Q: What does r2SCAN give for an O atom (bonded to 1 In, 1 Ga and 1 Zn; to 1 In, 1 Ga and 2 Zn without the defect; 3.37 Å from the defect) at an O vacancy holding two H (charge +2; as one H on metal and a hydroxyl; the missing O was bonded to 2 In and 1 Ga; nearest metals Ga at 1.8 Å, In at 2.3 Å, In at 2.4 Å, Ga at 3.2 Å and In at 3.4 Å) in a-InGaZnO4 at a low density of 5.24 g/cm³ (remark: such values missed their lab check; a learned potential made the glass)?
A: The ¹⁷O quadrupole coupling C_Q (eQV_zz/h) is 3.63 MHz and the quadrupolar asymmetry is 0.29.